## α-cristobalite SiO2(101) slab terminated by 2.4 Me3SiO and 2.4 OH groups per nm² of surface, C atom (bonded to 3 H and C; one of 3 alike) of intact adsorbed AlEt3, 0.61 nm⁻² coverage
HSE06 ΔSCF on r2SCAN+rVV10 geometries results
remark: its lab check passed, but had no case like this; one of several forms of this termination
C 1s core-electron binding energy (CEBE) from the adsorbate-free substrate's vacuum level on a scale anchored to one measured line: 288.92 eV

## gas-phase protolysis Ru(C2H5)Cp(CO)2 + CH3OH → Ru(C2H5)(CH3O)(CO)2 + CpH
PBE0-D3(BJ)//ωB97X-D3(BJ) results
remark: the same calculation in ωB97M-V missed its lab check on activation energies; the saddle lies below the separated products; part of the path wasn't followed, so the barrier may be higher
activation enthalpy at 298 K relative to the separated reactants on the singlet surface: 122.5 kJ mol⁻¹

## non-crystalline InGaZnO4, O atom (bonded to 1 Ga and 2 Zn; 3.34 Å from the defect) at an O vacancy (charge +2; the missing O was bonded to 1 Ga and 2 Zn; nearest metals Zn at 2.3 Å, Zn at 3.0 Å, Ga at 3.4 Å, Zn at 3.5 Å and Ga at 3.6 Å)
r2SCAN results
remark: such values missed their lab check; a learned potential made the glass; includes a lasting rearrangement of the glass
nuclear quadrupole coupling constant C_Q of ¹⁷O: 4.58 MHz
η_Q: 0.38

## subsurface interstitial S under the Rh(111) surface, 1.8 S atoms/nm², most stable site up to 2.15 Å deep
rev-vdW-DF2 results
remark: a host atom moved far off its site
largest host-lattice atomic displacement u_max: 1.45 angstrom
host strain energy E_strain: 2.67 eV

## gas-phase dissociation GaMe(OH)2 → Ga(OH)2 + CH3
CCSD(T)//ωB97X-D3(BJ) results
remark: not checked against measurements
bond cleavage energy at 0 K: 3.30 eV

## hydroxylated m-ZrO2(-111) slab with 4.5 bridge-bonded OH per nm² of surface, C atom (bonded to 3 H and N; one of 2 alike) of intact adsorbed SiMe3(NMe2), 0.75 nm⁻² coverage
r2SCAN ΔSCF on r2SCAN+rVV10 geometries results
remark: its lab check passed, but had no case like this; a bond of the surface opens
C 1s core-electron binding energy (CEBE) from the adsorbate-free substrate's vacuum level on a scale anchored to one measured line: 290.05 eV

## amorphous Ta2O5 with 4.7 OH per nm², reaction RuCpEt(CO)2 → Ru(C5H5)Et(CO)* + CO (RuCpEt(CO)2 = dicarbonyl(cyclopentadienyl)(ethyl)ruthenium), 1.27 nm² cell, gas at 10 Pa
transition-state theory on r2SCAN+rVV10 results
remark: this method missed its lab check on sticking probabilities; one patch of a glass that a learned potential made; the saddle may be that of another motion; the slab has a lower form; with estimated vibrations
common logarithm of the net per-site reaction rate in s⁻¹ at 150 °C, competition from other reactions ignored: -14.0
common logarithm of the net per-site reaction rate in s⁻¹ at 250 °C, competition from other reactions ignored: -11.7
common logarithm of the net per-site reaction rate in s⁻¹ at 350 °C, competition from other reactions ignored: -10.1
common logarithm of the net per-site reaction rate in s⁻¹ at 450 °C, competition from other reactions ignored: -8.9

## Σ75 (7-51)[11-2] symmetric tilt grain boundary in fluorite NiSi2
r2SCAN + Landauer transport results
remark: this method missed its lab check on pure metals' clean boundaries; a lower structure may exist; may depend on the cell's size; may not be converged
resistance-area product: 3.33 fΩ m²
mean probability of electron backscattering at the interface: 64.4 %
area-normalised Landauer conductance, G/A: 0.1933 ×10¹⁵ S/m²

## amorphous oxide with a metal composition of In:Ga:Zn = 4:2:3, O atom (of those within 4 Å) whose 1s level changes most at an O vacancy holding one H (charge +1)
HSE06 ΔSCF on r2SCAN geometries results
remark: not checked against measurements; a learned potential made the glass; some sites include a lasting rearrangement of the glass
O 1s binding energy shift scatter (1σ, 18 sites): 0.36 eV

## β-Si3N4 (#176), Nb_{Si} center, energetically preferred configuration in each charge state
HSE06 results
remark: the supercell may bias an open shell's anisotropy; not checked against measurements
lowest principal value of the force dipole tensor at defect charge q = 0 (positive when it dilates the crystal): 10.2 eV
second-largest principal component of the elastic dipole tensor for charge state 0 (positive if the defect expands the lattice): 18.1 eV
largest eigenvalue of the defect force-dipole tensor at charge 0 (positive when the defect expands the lattice): 22.6 eV

## conversion of one adsorbed N2H4 to 2 adsorbed NH2 species on the ruthenium (0001) surface precovered by NH at an areal density of 9.8 per nm², periodic surface cell of 1.02 square nanometres
RPBE//rev-vdW-DF2 results
remark: the layer rearranges into a higher form than its reference, and a lower one may exist; the barrier may be too high, as the path starts above the reactants' lowest state; the reactant is unbound in this method, so this means little
E_a from the adsorbed reactant: 0.75 eV

## vacancy-compensated Bi-doped Pca2₁ Hf0.5Zr0.5O2, Bi on 18.8% of cation sites and vacancies on 4.69% of O sites, zero external stress, single Hf13Zr13Bi6O61 SQS cell, lowest-lying free (unconstrained) switching path found, 32-f.u. cell
HSE06 on r2SCAN+rVV10 geometries results
calculated band-gap energy (at the transition state): 3.6 eV